Computed values

Formula  Case  Method  Remark  Thermochemical onset at 0 K [eV]
the gas-phase dissociative ionization e⁻ + Htriaz → CH3CHNNNHCH(CH3)2 + CH3⁺ + 2 e⁻  parent molecule: 1,3-diisopropyltriazene  ωB97M-V//ωB97X-D3(BJ)  -  12.70
electron-attachment-induced fragmentation of vapor-phase TaOI2 into TaI2⁻ and neutral O  -  B2GP-PLYP-D3(BJ)//ωB97X-D3(BJ)  not checked against measurements; a ground state's spin is unsure  6.50
the gas-phase ion-pair formation e⁻ + BCl2(OMe) → BCl2⁺ + OCH3⁻ + e⁻  -  B2GP-PLYP-D3(BJ)//ωB97X-D3(BJ)  not checked against measurements  11.60
gas-phase reaction e + AsOBr3 → AsOBr2⁺ + Br + 2e with rearrangement of the fragment ion  -  PBE0-D3(BJ)//ωB97X-D3(BJ)  not checked against measurements  11.31
gas-phase dissociative ionization e⁻ + SiMe(OMe)2 → SiMe(OMe)⁺ + OCH3 + 2 e⁻  -  CCSD(T)//ωB97X-D3(BJ)  not checked against measurements  11.32
gas-phase dissociative electron attachment e⁻ + GaMe(OMe) → Ga(OMe) + CH3⁻  -  r2SCAN-D4//ωB97X-D3(BJ)  not checked against measurements  1.03
TaH2⁺ + O + 2e⁻ channel in electron ionization of gaseous Ta(O)H2  -  B2GP-PLYP-D3(BJ)//ωB97X-D3(BJ)  not checked against measurements  16.02
gas-phase ion-pair formation e⁻ + SbH(NHMe)2 → SbH(NHMe)⁻ + NHMe⁺ (rearranged) + e⁻  -  B2GP-PLYP-D3(BJ)//ωB97X-D3(BJ)  not checked against measurements  7.37